{"compound": "monoclinic HfO2", "system": "complex of Hf-site Ba and Hf-site La", "method": "r2SCAN", "remark": "the host may rearrange around Ba_Hf–La_Hf(-1); the host may rearrange around Ba_Hf(0)", "complex binding energy for Ba_Hf^0 + La_Hf^- → (Ba_Hf-La_Hf)^- (energy released on pairing) [eV]": 0.27}
{"compound": "GaN", "system": "complex of a Ga vacancy and interstitial F", "method": "HSE06", "remark": "v_Ga–F_i can rearrange into a lower defect; F_i can rearrange into a lower defect", "complex binding energy for V_Ga^0 + F_i^+ → (V_Ga-F_i)^+ (energy released on pairing) [eV]": 3.30, "complex binding energy for V_Ga^0 + F_i^- → (V_Ga-F_i)^- (energy released on pairing) [eV]": 2.07, "complex binding energy for V_Ga^- + F_i^- → (V_Ga-F_i)^2- (energy released on pairing) [eV]": 1.52}
{"compound": "low quartz (SiO2)", "system": "complex of Si-site Hf and an O vacancy", "method": "r2SCAN", "remark": "Hf_Si–v_O(+2) may not be converged", "complex binding energy for Hf_Si^0 + V_O^2+ → (Hf_Si-V_O)^2+ (energy released on pairing) [eV]": 1.62}
{"compound": "monoclinic ZrO2", "space_group": "#14", "system": "complex of Zr-site Sc and Zr-site Ti", "method": "PBE0", "remark": "the host may rearrange around Sc_Zr–Ti_Zr(+1)", "complex binding energy for Sc_Zr^0 + Ti_Zr^+ → (Sc_Zr-Ti_Zr)^+ (energy released on pairing) [eV]": 0.11}
{"compound": "Si", "system": "complex of N at a substitutional site and interstitial C", "method": "HSE06", "complex binding energy for N_Si^+ + C_i^0 → (N_Si-C_i)^+ (energy released on pairing) [eV]": 3.30, "complex binding energy for N_Si^0 + C_i^0 → (N_Si-C_i)^0 (energy released on pairing) [eV]": 3.33, "complex binding energy for N_Si^- + C_i^0 → (N_Si-C_i)^- (energy released on pairing) [eV]": 3.28}
{"compound": "monoclinic Ga2O3", "system": "complex of Ga-site Be and Ga-site Si", "method": "r2SCAN", "complex binding energy for Be_Ga^0 + Si_Ga^+ → (Be_Ga-Si_Ga)^+ (energy released on pairing) [eV]": 0.02, "complex binding energy for Be_Ga^- + Si_Ga^+ → (Be_Ga-Si_Ga)^0 (energy released on pairing) [eV]": 0.36}
{"compound": "α-Al2O3", "system": "complex of Al-site Si and Al-site Ti", "method": "HSE06", "remark": "some electrons of Si_Al(-2) may be the host's own", "complex binding energy for Si_Al^2- + Ti_Al^- → (Si_Al-Ti_Al)^3- (energy released on pairing) [eV]": -0.08}
{"compound": "ZrHfO4", "space_group": "#7", "system": "complex of Hf-site Sc and Hf-site Y, ordered alloy", "method": "HSE06", "complex binding energy for Fermi energy at mid-gap (energy released on pairing) [eV]": -0.14, "complex binding energy for Fermi energy at the conduction band edge (energy released on pairing) [eV]": -0.14, "complex binding energy for neutral pair from neutral constituents (energy released on pairing) [eV]": 0.56}